Relaxed structures from a DFT study of an ordered alloy with In on 1 of 16 Ge sites in Ge (Fd-3m); neutral Ge15In cell of symmetry F-43m, in tension along [111]

They can include metastable forms, forms that only their symmetry keeps from distorting, and reference structures, such as a clean host or a free molecule. Many lattices were held, and may come from another functional.

The crystal with its guest (Ge15In), relaxed in r2SCAN with its tensile strain held at 1% and its other strains free:
{"group": "R3m", "cell": {"a": 8.101, "c": 20.088}, "sites": [["Ge", "3a", 0, 0, 0.3751], ["Ge", "3a", 0, 0, 0.4997], ["Ge", "3a", 0, 0, 0.8718], ["Ge", "9b", 0.0023, 0.5012, 0.4993], ["Ge", "9b", 0.0092, 0.5046, 0.3768], ["Ge", "9b", 0.1667, 0.3334, 0.2085], ["Ge", "9b", 0.1678, 0.3355, 0.3335], ["In", "3a", 0, 0, 0.9991]]}

The crystal with its guest (Ge15In), relaxed in r2SCAN with its tensile strain held at 2.5% and its other strains free:
{"group": "R3m", "cell": {"a": 8.077, "c": 20.387}, "sites": [["Ge", "3a", 0, 0, 0.1281], ["Ge", "3a", 0, 0, 0.5005], ["Ge", "3a", 0, 0, 0.6244], ["Ge", "9b", 0.0022, 0.5011, 0], ["Ge", "9b", 0.1667, 0.3334, 0.4579], ["Ge", "9b", 0.1678, 0.3357, 0.8345], ["Ge", "9b", 0.171, 0.342, 0.9559], ["In", "3a", 0, 0, 0.0023]]}

The crystal with its guest (Ge15In), relaxed in r2SCAN with its tensile strain held at 5% and its other strains free:
{"group": "R3m", "cell": {"a": 8.043, "c": 20.884}, "sites": [["Ge", "3a", 0, 0, 0.3759], ["Ge", "3a", 0, 0, 0.499], ["Ge", "3a", 0, 0, 0.8722], ["Ge", "9b", 0.0023, 0.5012, 0.4985], ["Ge", "9b", 0.008, 0.504, 0.3785], ["Ge", "9b", 0.1667, 0.3335, 0.2092], ["Ge", "9b", 0.1679, 0.3357, 0.3329], ["In", "3a", 0, 0, 0.9959]]}

The crystal with its guest (Ge15In), relaxed in r2SCAN with its tensile strain held at 7.5% and its other strains free:
{"group": "R3m", "cell": {"a": 8.016, "c": 21.381}, "sites": [["Ge", "3a", 0, 0, 0.1279], ["Ge", "3a", 0, 0, 0.501], ["Ge", "3a", 0, 0, 0.6234], ["Ge", "9b", 0, 0.5, 0.1239], ["Ge", "9b", 0.0024, 0.5012, 0.0005], ["Ge", "9b", 0.1677, 0.3355, 0.8353], ["Ge", "9b", 0.1701, 0.3403, 0.9542], ["In", "3a", 0, 0, 0.006]]}

The crystal with its guest (Ge15In), relaxed in r2SCAN with its tensile strain held at 10% and its other strains free:
{"group": "R3m", "cell": {"a": 7.996, "c": 21.878}, "sites": [["Ge", "3a", 0, 0, 0.128], ["Ge", "3a", 0, 0, 0.5014], ["Ge", "3a", 0, 0, 0.6234], ["Ge", "9b", 0.0003, 0.5002, 0.1239], ["Ge", "9b", 0.0026, 0.5013, 0.0005], ["Ge", "9b", 0.1675, 0.3351, 0.8354], ["Ge", "9b", 0.1697, 0.3394, 0.9535], ["In", "3a", 0, 0, 0.0074]]}

The crystal with its guest (Ge15In), relaxed in r2SCAN with its tensile strain held at 12.5% and its other strains free:
{"group": "R3m", "cell": {"a": 7.977, "c": 22.375}, "sites": [["Ge", "3a", 0, 0, 0.3769], ["Ge", "3a", 0, 0, 0.4987], ["Ge", "3a", 0, 0, 0.8715], ["Ge", "9b", 0.0011, 0.5006, 0.4979], ["Ge", "9b", 0.0052, 0.5026, 0.3804], ["Ge", "9b", 0.1669, 0.3337, 0.2093], ["Ge", "9b", 0.168, 0.3359, 0.3331], ["In", "3a", 0, 0, 0.9912]]}

The crystal with its guest (Ge15In), relaxed in r2SCAN with its tensile strain held at 15% and its other strains free:
{"group": "R3m", "cell": {"a": 7.959, "c": 22.873}, "sites": [["Ge", "3a", 0, 0, 0.3771], ["Ge", "3a", 0, 0, 0.4987], ["Ge", "3a", 0, 0, 0.8713], ["Ge", "9b", 0.0008, 0.5004, 0.4977], ["Ge", "9b", 0.0051, 0.5026, 0.3809], ["Ge", "9b", 0.1668, 0.3335, 0.2086], ["Ge", "9b", 0.1678, 0.3355, 0.3336], ["In", "3a", 0, 0, 0.9903]]}

The crystal with its guest (Ge15In), relaxed in r2SCAN with its tensile strain held at 20% and its other strains free:
{"group": "R3m", "cell": {"a": 7.911, "c": 23.867}, "sites": [["Ge", "3a", 0, 0, 0.1291], ["Ge", "3a", 0, 0, 0.5016], ["Ge", "3a", 0, 0, 0.6219], ["Ge", "9b", 0.0001, 0.5001, 0.1276], ["Ge", "9b", 0.1667, 0.3334, 0.3314], ["Ge", "9b", 0.167, 0.334, 0.8359], ["Ge", "9b", 0.1714, 0.3428, 0.9505], ["In", "3a", 0, 0, 0.011]]}

The crystal with its guest (Ge15In), relaxed in r2SCAN with its tensile strain held at 17.5% and its other strains free:
{"group": "R3m", "cell": {"a": 7.937, "c": 23.37}, "sites": [["Ge", "3a", 0, 0, 0.1289], ["Ge", "3a", 0, 0, 0.5015], ["Ge", "3a", 0, 0, 0.6223], ["Ge", "9b", 0.0004, 0.5002, 0.1261], ["Ge", "9b", 0.0012, 0.5006, 0.999], ["Ge", "9b", 0.1669, 0.3339, 0.8357], ["Ge", "9b", 0.1702, 0.3403, 0.9515], ["In", "3a", 0, 0, 0.0103]]}

The crystal with its guest (Ge15In), relaxed in PBEsol with its tensile strain held at 1% and its other strains free:
{"group": "R3m", "cell": {"a": 8.089, "c": 20.057}, "sites": [["Ge", "3a", 0, 0, 0.3753], ["Ge", "3a", 0, 0, 0.4998], ["Ge", "3a", 0, 0, 0.8717], ["Ge", "9b", 0, 0.5, 0.8752], ["Ge", "9b", 0.002, 0.501, 0.4993], ["Ge", "9b", 0.0089, 0.5044, 0.3767], ["Ge", "9b", 0.1676, 0.3353, 0.3336], ["In", "3a", 0, 0, 0.9989]]}

The crystal with its guest (Ge15In), relaxed in PBEsol with its tensile strain held at 2.5% and its other strains free:
{"group": "R3m", "cell": {"a": 8.064, "c": 20.354}, "sites": [["Ge", "3a", 0, 0, 0.1283], ["Ge", "3a", 0, 0, 0.5006], ["Ge", "3a", 0, 0, 0.6244], ["Ge", "9b", 0, 0.5, 0.1244], ["Ge", "9b", 0.0021, 0.501, 0.0001], ["Ge", "9b", 0.1676, 0.3352, 0.8344], ["Ge", "9b", 0.1707, 0.3414, 0.9559], ["In", "3a", 0, 0, 0.0026]]}

The crystal with its guest (Ge15In), relaxed in PBEsol with its tensile strain held at 5% and its other strains free:
{"group": "R3m", "cell": {"a": 8.022, "c": 20.851}, "sites": [["Ge", "3a", 0, 0, 0.3762], ["Ge", "3a", 0, 0, 0.499], ["Ge", "3a", 0, 0, 0.8717], ["Ge", "9b", 0.0015, 0.5008, 0.4984], ["Ge", "9b", 0.007, 0.5035, 0.3785], ["Ge", "9b", 0.1668, 0.3335, 0.2095], ["Ge", "9b", 0.1678, 0.3356, 0.3329], ["In", "3a", 0, 0, 0.9952]]}

The crystal with its guest (Ge15In), relaxed in PBEsol with its tensile strain held at 7.5% and its other strains free:
{"group": "R3m", "cell": {"a": 7.993, "c": 21.347}, "sites": [["Ge", "3a", 0, 0, 0.1282], ["Ge", "3a", 0, 0, 0.5014], ["Ge", "3a", 0, 0, 0.6234], ["Ge", "9b", 0.0003, 0.5002, 0.1236], ["Ge", "9b", 0.0023, 0.5012, 0.0007], ["Ge", "9b", 0.1673, 0.3346, 0.8353], ["Ge", "9b", 0.1697, 0.3395, 0.9539], ["In", "3a", 0, 0, 0.0066]]}

The crystal with its guest (Ge15In), relaxed in PBEsol with its tensile strain held at 10% and its other strains free:
{"group": "R3m", "cell": {"a": 7.963, "c": 21.844}, "sites": [["Ge", "3a", 0, 0, 0.1284], ["Ge", "3a", 0, 0, 0.5015], ["Ge", "3a", 0, 0, 0.6229], ["Ge", "9b", 0.0004, 0.5002, 0.1235], ["Ge", "9b", 0.0022, 0.5011, 0.0009], ["Ge", "9b", 0.167, 0.3341, 0.8355], ["Ge", "9b", 0.1694, 0.3388, 0.9532], ["In", "3a", 0, 0, 0.0081]]}

The crystal with its guest (Ge15In), relaxed in PBEsol with its tensile strain held at 12.5% and its other strains free:
{"group": "R3m", "cell": {"a": 7.931, "c": 22.34}, "sites": [["Ge", "3a", 0, 0, 0.3775], ["Ge", "3a", 0, 0, 0.4984], ["Ge", "3a", 0, 0, 0.8712], ["Ge", "9b", 0.0001, 0.5001, 0.4976], ["Ge", "9b", 0.0049, 0.5025, 0.3808], ["Ge", "9b", 0.1668, 0.3336, 0.2098], ["Ge", "9b", 0.1677, 0.3354, 0.3325], ["In", "3a", 0, 0, 0.9905]]}

The crystal with its guest (Ge15In), relaxed in PBEsol with its tensile strain held at 15% and its other strains free:
{"group": "R3m", "cell": {"a": 7.918, "c": 22.837}, "sites": [["Ge", "3a", 0, 0, 0.3776], ["Ge", "3a", 0, 0, 0.4984], ["Ge", "3a", 0, 0, 0.8712], ["Ge", "9b", 0.0056, 0.5028, 0.3815], ["Ge", "9b", 0.1668, 0.3335, 0.8309], ["Ge", "9b", 0.1669, 0.3338, 0.2092], ["Ge", "9b", 0.1675, 0.335, 0.3327], ["In", "3a", 0, 0, 0.9897]]}

The crystal with its guest (Ge15In), relaxed in PBEsol with its tensile strain held at 20% and its other strains free:
{"group": "R3m", "cell": {"a": 7.836, "c": 23.83}, "sites": [["Ge", "3a", 0, 0, 0.1283], ["Ge", "3a", 0, 0, 0.5028], ["Ge", "3a", 0, 0, 0.6213], ["Ge", "9b", 0.0002, 0.5001, 0.5029], ["Ge", "9b", 0.0007, 0.5004, 0.126], ["Ge", "9b", 0.1673, 0.3346, 0.3334], ["Ge", "9b", 0.1732, 0.3464, 0.95], ["In", "3a", 0, 0, 0.0108]]}

The crystal with its guest (Ge15In), relaxed in PBEsol with its tensile strain held at 17.5% and its other strains free:
{"group": "R3m", "cell": {"a": 7.879, "c": 23.333}, "sites": [["Ge", "3a", 0, 0, 0.3781], ["Ge", "3a", 0, 0, 0.498], ["Ge", "3a", 0, 0, 0.8712], ["Ge", "9b", 0.0082, 0.5041, 0.3824], ["Ge", "9b", 0.1669, 0.3337, 0.3329], ["Ge", "9b", 0.1669, 0.3338, 0.8308], ["Ge", "9b", 0.167, 0.334, 0.2085], ["In", "3a", 0, 0, 0.9891]]}

The crystal with its guest (Ge15In), relaxed in RPBE with its tensile strain held at 1% and its other strains free:
{"group": "R3m", "cell": {"a": 8.303, "c": 20.573}, "sites": [["Ge", "3a", 0, 0, 0.1282], ["Ge", "3a", 0, 0, 0.5002], ["Ge", "3a", 0, 0, 0.6247], ["Ge", "9b", 0, 0.5, 0.1249], ["Ge", "9b", 0.0023, 0.5011, 0.9997], ["Ge", "9b", 0.168, 0.3359, 0.8341], ["Ge", "9b", 0.1713, 0.3426, 0.9566], ["In", "3a", 0, 0, 0.0008]]}

The crystal with its guest (Ge15In), relaxed in RPBE with its tensile strain held at 2.5% and its other strains free:
{"group": "R3m", "cell": {"a": 8.282, "c": 20.879}, "sites": [["Ge", "3a", 0, 0, 0.1281], ["Ge", "3a", 0, 0, 0.5005], ["Ge", "3a", 0, 0, 0.6244], ["Ge", "9b", 0.0001, 0.5, 0.1246], ["Ge", "9b", 0.0023, 0.5012, 0.9999], ["Ge", "9b", 0.1679, 0.3358, 0.8344], ["Ge", "9b", 0.1709, 0.3419, 0.956], ["In", "3a", 0, 0, 0.0023]]}

The crystal with its guest (Ge15In), relaxed in RPBE with its tensile strain held at 5% and its other strains free:
{"group": "R3m", "cell": {"a": 8.244, "c": 21.388}, "sites": [["Ge", "3a", 0, 0, 0.376], ["Ge", "3a", 0, 0, 0.4991], ["Ge", "3a", 0, 0, 0.8722], ["Ge", "9b", 0.0027, 0.5013, 0.4985], ["Ge", "9b", 0.0081, 0.504, 0.3784], ["Ge", "9b", 0.1667, 0.3334, 0.209], ["Ge", "9b", 0.1678, 0.3355, 0.3329], ["In", "3a", 0, 0, 0.996]]}

The crystal with its guest (Ge15In), relaxed in RPBE with its tensile strain held at 7.5% and its other strains free:
{"group": "R3m", "cell": {"a": 8.218, "c": 21.897}, "sites": [["Ge", "3a", 0, 0, 0.1281], ["Ge", "3a", 0, 0, 0.5011], ["Ge", "3a", 0, 0, 0.6235], ["Ge", "9b", 0.0002, 0.5001, 0.1241], ["Ge", "9b", 0.0022, 0.5011, 0.0005], ["Ge", "9b", 0.1677, 0.3355, 0.8351], ["Ge", "9b", 0.1703, 0.3407, 0.9541], ["In", "3a", 0, 0, 0.006]]}

The crystal with its guest (Ge15In), relaxed in RPBE with its tensile strain held at 10% and its other strains free:
{"group": "R3m", "cell": {"a": 8.193, "c": 22.407}, "sites": [["Ge", "3a", 0, 0, 0.3769], ["Ge", "3a", 0, 0, 0.4989], ["Ge", "3a", 0, 0, 0.8715], ["Ge", "9b", 0.0015, 0.5007, 0.498], ["Ge", "9b", 0.0067, 0.5033, 0.38], ["Ge", "9b", 0.1668, 0.3336, 0.2093], ["Ge", "9b", 0.1676, 0.3353, 0.3329], ["In", "3a", 0, 0, 0.9923]]}

The crystal with its guest (Ge15In), relaxed in RPBE with its tensile strain held at 12.5% and its other strains free:
{"group": "R3m", "cell": {"a": 8.173, "c": 22.916}, "sites": [["Ge", "3a", 0, 0, 0.1289], ["Ge", "3a", 0, 0, 0.501], ["Ge", "3a", 0, 0, 0.6226], ["Ge", "9b", 0.0002, 0.5001, 0.1242], ["Ge", "9b", 0.0015, 0.5007, 0.0003], ["Ge", "9b", 0.1671, 0.3341, 0.8355], ["Ge", "9b", 0.1698, 0.3396, 0.9528], ["In", "3a", 0, 0, 0.0092]]}

The crystal with its guest (Ge15In), relaxed in RPBE with its tensile strain held at 20% and its other strains free:
{"group": "R3m", "cell": {"a": 8.093, "c": 24.444}, "sites": [["Ge", "3a", 0, 0, 0.379], ["Ge", "3a", 0, 0, 0.4986], ["Ge", "3a", 0, 0, 0.871], ["Ge", "9b", 0.0013, 0.5007, 0.4977], ["Ge", "9b", 0.0032, 0.5016, 0.001], ["Ge", "9b", 0.0191, 0.5095, 0.3836], ["Ge", "9b", 0.1667, 0.3335, 0.205], ["In", "3a", 0, 0, 0.9893]]}

The crystal with its guest (Ge15In), relaxed in RPBE with its tensile strain held at 16.2% and its other strains free:
{"group": "R3m", "cell": {"a": 8.147, "c": 23.669}, "sites": [["Ge", "3a", 0, 0, 0.1289], ["Ge", "3a", 0, 0, 0.5012], ["Ge", "3a", 0, 0, 0.6227], ["Ge", "9b", 0.0005, 0.5002, 0.1256], ["Ge", "9b", 0.0007, 0.5003, 0.9998], ["Ge", "9b", 0.167, 0.3341, 0.8352], ["Ge", "9b", 0.1712, 0.3424, 0.9517], ["In", "3a", 0, 0, 0.0099]]}

The crystal with its guest (Ge15In), relaxed in RPBE with its tensile strain held at 15% and its other strains free:
{"group": "R3m", "cell": {"a": 8.16, "c": 23.425}, "sites": [["Ge", "3a", 0, 0, 0.1287], ["Ge", "3a", 0, 0, 0.5012], ["Ge", "3a", 0, 0, 0.6228], ["Ge", "9b", 0.0003, 0.5002, 0.1252], ["Ge", "9b", 0.0011, 0.5006, 0.9999], ["Ge", "9b", 0.1672, 0.3344, 0.8354], ["Ge", "9b", 0.1706, 0.3413, 0.9521], ["In", "3a", 0, 0, 0.0095]]}

The crystal with its guest (Ge15In), relaxed in RPBE with its tensile strain held at 18.75% and its other strains free:
{"group": "R3m", "cell": {"a": 8.108, "c": 24.189}, "sites": [["Ge", "3a", 0, 0, 0.378], ["Ge", "3a", 0, 0, 0.4986], ["Ge", "3a", 0, 0, 0.871], ["Ge", "9b", 0.0007, 0.5004, 0.498], ["Ge", "9b", 0.0015, 0.5007, 0.0006], ["Ge", "9b", 0.0145, 0.5073, 0.383], ["Ge", "9b", 0.1669, 0.3338, 0.2061], ["In", "3a", 0, 0, 0.9894]]}

The crystal with its guest (Ge15In), relaxed in RPBE with its tensile strain held at 17.5% and its other strains free:
{"group": "R3m", "cell": {"a": 8.131, "c": 23.934}, "sites": [["Ge", "3a", 0, 0, 0.3777], ["Ge", "3a", 0, 0, 0.4988], ["Ge", "3a", 0, 0, 0.8711], ["Ge", "9b", 0.0004, 0.5002, 0.0004], ["Ge", "9b", 0.0009, 0.5004, 0.498], ["Ge", "9b", 0.0118, 0.5059, 0.3823], ["Ge", "9b", 0.1669, 0.3338, 0.2069], ["In", "3a", 0, 0, 0.9898]]}
